Simulation summary

At the r²SCAN+U level, Fe$_{4}$MnCoO$_{8}$ (C2/m, No. 12) shows a ΔH$_{f}$ of -1.70 eV/atom. According to HSEsol, AuAgNa$_{4}$P$_{2}$ (C2/m, No. 12) has a ΔH$_{f}$ of -0.44 eV/atom. At the r²SCAN level, Au$_{2}$PdMn$_{6}$ (I4/mmm, No. 139) shows a ΔH$_{f}$ of -0.28 eV/atom. According to GGA-PBEsol, AuKCs$_{2}$Se$_{2}$ (Ibam, No. 72) has a ΔH$_{f}$ of -0.89 eV/atom. At the GGA-PBE level, EuNi5InAs2 (P4/mmm) shows a ΔH$_{f}$ of -0.45 eV/atom. At the r²SCAN+rVV10 level, FeIClF (P4$_{2}$mc, No. 105) shows a ΔH$_{f}$ of -1.32 eV/atom. At the r²SCAN level, ScYGe (R3m, No. 160) shows a ΔH$_{f}$ of -0.49 eV/atom. According to r²SCAN, Pd2Au7P (Cmcm) has a ΔH$_{f}$ of -0.07 eV/atom. According to r²SCAN, VLiF$_{3}$ (I4$_{1}$22, No. 98) has a ΔH$_{f}$ of -2.90 eV/atom. According to r²SCAN+rVV10, InNaK$_{2}$P$_{2}$ (Ibam, No. 72) has a ΔH$_{f}$ of -0.58 eV/atom. According to r²SCAN, Mn$_{2}$LaBaO$_{6}$ (Fm$\bar{3}$m, No. 225) has a ΔH$_{f}$ of -2.78 eV/atom. At the r²SCAN+rVV10 level, AuLiSe (Cmme, No. 67) shows a ΔH$_{f}$ of -0.68 eV/atom. At the r²SCAN level, Cr$_{3}$GeC (Cmcm, No. 63) shows a ΔH$_{f}$ of -0.04 eV/atom. According to r²SCAN, Y$_{4}$Ce$_{3}$O$_{12}$ (P1, No. 1) has a ΔH$_{f}$ of -3.78 eV/atom. At the r²SCAN level, ZnFeMn$_{2}$C (P4/mmm, No. 123) shows a ΔH$_{f}$ of -0.04 eV/atom. At the r²SCAN+rVV10 level, InCa$_{3}$As$_{3}$ (Pnma, No. 62) shows a ΔH$_{f}$ of -1.20 eV/atom. According to GGA-PBE, LaSeI (Pmmn, No. 59) has a ΔH$_{f}$ of -1.82 eV/atom. According to r²SCAN, TaCuSr$_{2}$O$_{6}$ (C2/m, No. 12) has a ΔH$_{f}$ of -2.64 eV/atom. At the GGA-PBE level, BiYb$_{3}$N (Pm$\bar{3}$m, No. 221) shows a ΔH$_{f}$ of -0.98 eV/atom. At the r²SCAN+U+rVV10 level, Ca$_{2}$MnO$_{5}$H$_{3}$ (P$\bar{1}$, No. 2) shows a ΔH$_{f}$ of -2.16 eV/atom. According to r²SCAN, LiAcS$_{2}$O$_{8}$ (P$\bar{3}$m1, No. 164) has a ΔH$_{f}$ of -2.27 eV/atom. At the r²SCAN+rVV10 level, HfCCl$_{8}$ (P$\bar{1}$, No. 2) shows a ΔH$_{f}$ of -1.20 eV/atom. According to r²SCAN, La2Fe2Si2C (C2/m) has a ΔH$_{f}$ of -0.51 eV/atom. At the rev-vdW-DF2 level, cesium magnesium iodide (Pm$\bar{3}$m, No. 221) shows a ΔH$_{f}$ of -1.27 eV/atom.